First-principles data

BiYSe3 (P21/m, no. 11), V_{Bi} by HSE06 => E(+/−) - E_VBM 0.74 eV, E_CBM - E(+/−) 1.18 eV, E(−/3−) - E_VBM 1.01 eV, E_CBM - E(−/3−) 0.91 eV
C12H24Br2FeN24O6 (P-1), (1-10) surface, ending in O (out of NO2) over H (out of 3 H), H, H (out of 3 H), Br (out of BrO), O (out of BrO), 2 H (out of 3 H), 2 H (out of 3 H), H, NO (out of NO2) and C2N, from the bulk band edges by HSE06 => IP 6.0 eV
(11-2)-oriented CdCu2GeSeS3 surface (Cm, no. 8), outermost layer Cu, subsurface S and, on the other side, outermost layer Se, subsurface Ge by r²SCAN => surface energy γ̄ (mean of top and bottom surfaces) 0.51 J/m2, mean tensile surface stress averaged over in-plane directions 0.2 N/m
HfSiO4 (I41/amd, no. 141), P_{Si}–B_{Si} pair by HSE06 => E(2+/+) - E_VBM 0.37 eV, E_CBM - E(2+/+) 6.88 eV, E(+/0) - E_VBM 0.93 eV, E_CBM - E(+/0) 6.31 eV, E(0/2−) - E_VBM 5.97 eV, E_CBM - E(0/2−) 1.27 eV
ordered Hf0.5Ti0.5O2 (P-1, no. 2), V_{Ti} by HSE06 => E(2−/4−) - E_VBM 2.27 eV, E_CBM - E(2−/4−) 2.68 eV
Rb4Th2(P2Se6)3 (P-1), N on Se's site, site 2i at 0.11 0.27 0.83, in the growth that favours it most by r2SCAN+rVV10 with HSE06 band edges => formation energy with the Fermi level at midgap 1.32 eV
ZnErCsSe3 (Cmcm, no. 63), Mg_{Er} by r2SCAN+rVV10 with HSE06 band edges (remark: further charges may be stable) => zero-phonon line for electron capture in charge state 0 2.40 eV, Franck–Condon shift for electron capture at charge 0 0.92 eV, mean phonon energy ħω for electron capture at q = 0 18 meV, Huang–Rhys factor (lower bound) for electron capture in the 0 charge state 51.4, classical activation energy for non-radiative electron capture by a centre of charge 0 0.60 eV, photoluminescence peak energy for radiative recombination of a conduction-band electron with the defect in charge state 0 1.48 eV
InSiS3 (C2/m), P on S's site, site 4i at 0.31 0 0.11 by r2SCAN+rVV10 with HSE06 band edges => unpaired electron number in the q = +3 state 0.00, unpaired electron number in the q = +1 state 0.00, unpaired electron number in the q = 0 state 1, unpaired electron number in the q = -1 state 0.00
ordered Sr0.25Ca0.75Te (Cmmm, no. 65), Nd_{Ca}, site 2b at 0.5 0 0 by r2SCAN+rVV10 with HSE06 band edges => number of unpaired non-4f electrons (q = +1) 0.00, number of unpaired non-4f electrons (q = 0) 1
BaTe3 (P-421m, no. 113), V_{Te}, site 4e at 0.2 0.7 0.5 by r2SCAN+rVV10 with HSE06 band edges (remark: further charges may be stable) => E(2+/0) - E_VBM 0.34 eV, E_CBM - E(2+/0) 1.16 eV, E(0/2−) - E_VBM 1.27 eV, E_CBM - E(0/2−) 0.23 eV
21R-SiC, As_{Si}, site 3a at 0 0 0.62 by r2SCAN with HSE06 band edges => E(+/0) - E_VBM 2.67 eV, E_CBM - E(+/0) 0.07 eV [lab value: SiC (4H, P63mc): defect level below the conduction band 0.127 eV (for As, donor, cubic site), defect level below the conduction band 66.8 meV (for As, donor, hexagonal site)]
(100)-oriented AlTiAu2 surface (Fm-3m, no. 225), outermost layer TiAl, subsurface 2 Au by r²SCAN => electron work function 3.9 eV
InSbSe (Pm, no. 6), H_{i} by r2SCAN+rVV10 with HSE06 band edges => E(+/−) - E_VBM 0.74 eV, E_CBM - E(+/−) 0.62 eV
HfNBr (R-3m, no. 166) by r2SCAN+rVV10 => electron affinity E_EA of the free-standing monolayer 4.22 eV, vertical distance between the top and bottom atoms of a layer 6.53 Å, lattice strain on going from bulk to free-standing monolayer 0.0 %, layer-to-layer distance in the crystal 9.78 Å, closest atomic contact between neighboring layers 3.86 Å
β-Ga2O3, Li_{Ga}–Cl_{O} pair by r²SCAN (remark: the host may rearrange around Cl_O–Li_Ga(+2)) => E_b (energy cost of separating the pair) for Cl_{O}^+ + Li_{Ga}^+ ⇌ (Cl_{O}–Li_{Ga})^2+ 0.55 eV
(001)-oriented PtAgTeO6 surface (C2/c, no. 15), outermost layer a half layer of Ag, subsurface 3 O by r²SCAN => specific surface energy 0.5 J/m2
ordered Mg0.2Cd0.8Se (I-4, no. 82), Li_{Cd} by HSE06 (remark: further charges may be stable) => E(+/−) - E_VBM 0.33 eV, E_CBM - E(+/−) 1.61 eV
Ga2Ba4O7 (P21/c, no. 14), N_{O}, site 2a at 0 0 0 by r2SCAN with HSE06 band edges => E(3+/2+) - E_VBM 1.17 eV, E_CBM - E(3+/2+) 3.88 eV, E(0/−) - E_VBM 2.16 eV, E_CBM - E(0/−) 2.88 eV
monoclinic ZrO2 (P21/c, no. 14), V_{Zr} by r²SCAN (remark: the host may rearrange around v_Zr(0); the host may rearrange around v_Zr(-1); v_Zr can rearrange into a lower defect) => E(0/−) - E_VBM 1.13 eV
(010)-oriented MoLa3O7 surface (P212121, no. 19), outermost layer O, subsurface O (out of 3 O), a half layer of La2Mo2, 2 O (out of 3 O), La4O6, O, 3 O and La2Mo2, from the bulk band edges by r2SCAN+U => E_vac − E_CBM 2.7 eV
SrxBa1−xWO4 (x = 0.1) (I41/a, no. 88), randomly mixed alloy by HSE06 => theoretical E_g (with SOC) 6.26 eV, theoretical minimum direct band gap 6.35 eV, theoretical band gap bowing parameter 0.09 eV
ZnHg2Te3 (Cc, no. 9), Li_{Zn} by r2SCAN+rVV10 with HSE06 band edges => E(0/−) - E_VBM 0.01 eV, E_CBM - E(0/−) 0.65 eV
(001)-oriented PbSe surface (Cmcm, no. 63), outermost layer a half layer of PbSe, subsurface PbSe, from the bulk band edges by HSE06 => IP 5.0 eV
Sc3YO6 (Ia-3, no. 206), Sc_{i} by HSE06 => E(3+/2+) - E_VBM 4.26 eV, E_CBM - E(3+/2+) 1.17 eV, E(2+/+) - E_VBM 4.57 eV, E_CBM - E(2+/+) 0.86 eV, E(+/0) - E_VBM 5.31 eV, E_CBM - E(+/0) 0.12 eV